1. wurtzite-structure ZnO with 25% of its cation sites occupied by Ca, unstressed, disorder represented by a single Zn₃₆Ca₁₂O₄₈ quasirandom cell: DFT-HSE06 (remark: not checked against measurements) a-axis lattice parameter 3.385 angstrom, c 5.265 angstrom
2. ZB GaN containing 16.7% yttrium (cation basis), unstressed, disorder represented by a single Ga₄₀Y₈N₄₈ quasirandom cell: DFT-r2SCAN (remark: not checked against measurements) a-axis lattice parameter 4.623 angstrom
3. perovskite SrTiO3, (001) film clamped to the lattice of SrNbO3, space group Ima2, pseudocubic axes a ≤ b: DFT (LDA) (remark: not checked against measurements) cell length a 3.976 angstrom, lattice constant b 3.976 angstrom, lattice constant c 3.766 angstrom, V_f.u. 59.55 Å3, ⟨B–X–B⟩ angle (B = octahedral cation, X = bridging anion) 166.3 degrees
4. B3-type GaN with cation-site occupancies of 16.7% Zn and 16.7% Zr, unstressed, disorder represented by a single Ga₃₂Zn₈Zr₈N₄₈ quasirandom cell: DFT-PBEsol (remark: not checked against measurements) a-axis lattice parameter 4.588 angstrom
5. hexagonal wurtzite AlN containing lanthanum on 16.7% of cation sites, arranged as whole columns along [0001], Al₄₀La₈N₄₈ supercell, zero stress: DFT-r2SCAN (remark: not checked against measurements) a-axis lattice parameter 3.249 angstrom, c 5.194 angstrom
6. rock salt Al0.75Sc0.25N with Ge on 18.8% of the cation sites and compensating vacancies on 6.25% of the cation sites, stress-free, one quasi-random Al24Sc12Ge9N48 cell: DFT-r2SCAN (remark: not checked against measurements) a-axis lattice parameter 4.211 angstrom
7. gadolinium- and silicon-doped Pca2_1 HfO₂ with the two dopants on 12.5% and 6.25% of the cation sites respectively and 3.12% of the O sites vacant for charge compensation, unstressed, disorder represented by a single Hf₂₆Gd₄Si₂O₆₂ quasirandom cell: DFT (LDA) (remark: not checked against measurements; the polar phase is strongly distorted) a-axis lattice parameter 5.202 angstrom, b 5.024 angstrom, c 5.056 angstrom
8. GaN:Zn,Nb (16.7 and 8.33 cat%, respectively), layered hexagonal structure with the layers fixed flat, unstressed, disorder represented by a single Ga₃₆Zn₈Nb₄N₄₈ quasirandom cell: DFT-r2SCAN (remark: not checked against measurements) a-axis lattice parameter 3.345 angstrom, c 4.716 angstrom